- AlInTe3 (space group Cc): PBEsol, with HSE06's band energies electron transport relaxation time τ_e 17 fs, μ_e (best axis, full e–ph matrix elements) 93 cm2/V·s, magnitude of the thermoelectric power α for electron doping of 10¹⁸ cm⁻³ within that model 450 uV/K, m*_DOS (electrons, HSE06 bands) 1.01 m0, acoustic-phonon contribution to the hole resistivity, to the nearest 5% 5 %, τ_m (holes) 28 fs